- thermal ALD of MoSi2 on Si-terminated hexagonal MoSi2(10-11) from MoCl5, then SiCl4, then H2, doses: 10 Pa for 2 s then 100 Pa for 10 s then 100 Pa for 10 s, with 5 s purges: a mean-field microkinetic model on r²SCAN+rVV10//rev-vdW-DF2 (worse than guessing on published processes) (remark: this model missed its lab check; some by-products' volatility is assumed; saturation is unsure, as dense layers rebuild the surface; no growth of MoSi2, with solid MoCl2 favoured; that may be false, as this functional puts deposition too far uphill) net per-cycle Mo growth at 100 °C 0.00 atoms/nm², net per-cycle Si growth at 100 °C -0.0084 atoms/nm², net per-cycle Mo growth at 200 °C 0.00 atoms/nm², net per-cycle Si growth at 200 °C 0.00 atoms/nm²
- amorphous SiO2 covered with Si-CH3 at 4.1 per 100 Å², one impact of a neutral 50 eV Ar atom, incident along the normal, on a line that passes 0.98 Å from H 1.2 Å above the top and 1.54 Å from H 1.4 Å above the top, slab at 0 K: r²SCAN molecular dynamics (remark: not checked against measurements; the slab is thin for this impact; a longer run might end differently; one trajectory, not a mean; a learned potential made the glass) substrate broken-bond count (final state) 0.00
- the third transition state in the aqueous oxidation of the In-P bond of In(OH)2(H2O)-PH2 (a cluster model of InP) by H2O2, 2 further explicit waters, etchant at 1 mol/L, multistep oxidation; at this point: 2 H transfers: ωB97M-V/SMD//B3LYP-D4 WBI(In–P_leaving) 0.69, charge of the central In in Knizia's intrinsic atomic orbital scheme 1.40 e, net atomic charge of the leaving P from IAO population analysis 0.87 e
- a-InGaO (In:Ga = 1:5), Ga atom (bonded to 4 O; 3.24 Å from the defect) at an O vacancy with two H 4.0 and 5.8 Å away (charge +2; as one H on metal and a hydroxyl; the missing O was bonded to 3 Ga; the metals nearest to the vacant site are Ga at 2.1 Å, Ga at 2.2 Å, Ga at 2.6 Å, Ga at 2.8 Å and Ga at 3.0 Å): DFT (r2SCAN) (remark: such values missed their lab check; a learned potential made the glass; includes a lasting rearrangement of the glass) C_Q(⁷¹Ga) -13.4 MHz, electric field gradient asymmetry parameter 0.47